Simulation summary

With PBEsol ΔSCF on r²SCAN+rVV10 geometries, we obtain for a surface Mo atom (bonded to 10 Mo, and to 2 C of the adsorbate; level with the adsorbate-free surface's top heavy atom; one of 2 alike) beside reacted C2H4 (split into C2H2 (on Mo) and 2 × H (on Mo)) on bare Mo(110) (coverage 0.89 per nm²) (remark: other products may be lower) a BE(Mo 3d5/2) relative to the Fermi edge with single-line experimental calibration of 227.72 eV and a Mo 3d5/2 core-level shift with respect to the substrate line of -0.18 eV.